First-principles data

Cs2GeI4 [I4/mmm, No. 139], neutral iodine vacancy (next to 2 Ge), 35-atom cell, chemical potentials of the pure elements
functional: PET-OMat-S+D3(BJ) (machine-learned potential)
defect formation energy: 2.11 eV